Simulation summary

Pb3ZrTi2O9 (space group Cm), (001) plane strained biaxially by +0.5% | PBEsol | hole effective mass (harmonic mean over directions) 0.537 mₑ | energy relative to the unstrained structure 0.300 meV per atom | average in-plane stress (tensile positive) 1.051 GPa
LuNbO4 (space group P21) | PBE (remark: doubtful) | hole effective mass (harmonic mean over directions) 2.073 mₑ
KSrHfBiO6 (space group F-43m), (001) plane strained biaxially by +2.25% | PBEsol (remark: doubtful) | hole effective mass (harmonic mean over directions) 1.367 mₑ
BaSrZr2O6 (space group P4/mmm) | LAK (remark: doubtful) | hole effective mass (harmonic mean over directions) 1.328 mₑ
Cd3ZnTe4 (space group Cm), (001) plane strained biaxially by -3% | r2SCAN | hole effective mass (harmonic mean over directions) 0.269 mₑ | average in-plane stress (tensile positive) -1.903 GPa
ZrPI (space group P3m1) | PBE+D3(BJ) | hole effective mass (harmonic mean over directions) 0.989 mₑ | G_H 24.13 GPa | VRH-averaged elastic modulus E 58.03 GPa | elastic stiffness c11 94.20 GPa | elastic stiffness c12 20.61 GPa
CuAlSiO4 (space group I212121), at 3 GPa | optB88-vdW (remark: doubtful) | hole effective mass (harmonic mean over directions) 5.715 mₑ
Mo2SeS3, sheet | PBEsol | hole effective mass (harmonic mean over directions) 0.607 mₑ
GaAlPAs (space group P3m1), (0001) plane strained biaxially by +0.5% | PBEsol | hole effective mass (harmonic mean over directions) 0.204 mₑ | energy relative to the unstrained structure 0.548 meV per atom | average in-plane stress (tensile positive) 0.884 GPa
SnGeSi2O8 (space group Pmmm), +1% uniaxial strain along [010] | AM05 | hole effective mass (harmonic mean over directions) 1.350 mₑ
GeSi3O8 (space group C2/m) | PBE | hole effective mass (harmonic mean over directions) 1.299 mₑ
Pb3GaPO7 (space group P63mc) | PBE (remark: doubtful) | hole effective mass (harmonic mean over directions) 1.410 mₑ
Cs2RbAsBr6 (space group Fm-3m), (001) plane strained biaxially by +1.5% | r2SCAN | hole effective mass (harmonic mean over directions) 1.256 mₑ | energy relative to the unstrained structure 1.972 meV per atom | average in-plane stress (tensile positive) 0.559 GPa
Na2LiS3 (space group Amm2) | PBE | hole effective mass (harmonic mean over directions) 0.928 mₑ
Cd2ZnSeTe2 (space group Imm2), [010]–[001] shear strain: +6.75% | PBE | hole effective mass (harmonic mean over directions) 0.377 mₑ | energy relative to the unstrained structure 8.416 meV per atom | shearing stress (τ) 1.224 GPa
InGa2AlO6 (space group Cm) | PBEsol+D3(BJ) (remark: doubtful) | hole effective mass (harmonic mean over directions) 4.090 mₑ
BaCaRe2H18 (space group P-3m1) | PBE | hole effective mass (harmonic mean over directions) 0.668 mₑ
Ga3Al2N5 (space group R3m), (0001) plane strained biaxially by -0.75% | r²SCAN+rVV10 | hole effective mass (harmonic mean over directions) 0.578 mₑ
cubic perovskite SZO, at 5 GPa | PBEsol (remark: doubtful) | hole effective mass (harmonic mean over directions) 1.191 mₑ
Mg2AlGa3O8 (space group R-3m) | PBEsol | hole effective mass (harmonic mean over directions) 1.398 mₑ
Sc2AlIn3N6 (space group C2/m), [100]–[010] shear strain: +3.38% | LDA | hole effective mass (harmonic mean over directions) 0.489 mₑ | energy relative to the unstrained structure 5.530 meV per atom | shearing stress (τ) 4.701 GPa
In2GaAlS6 (space group P-6m2) | PBEsol | hole effective mass (harmonic mean over directions) 0.856 mₑ
WMoO6 (space group P21) | PBE | hole effective mass (harmonic mean over directions) 1.800 mₑ
rutile hafnia | r2SCAN | hole effective mass (harmonic mean over directions) 1.931 mₑ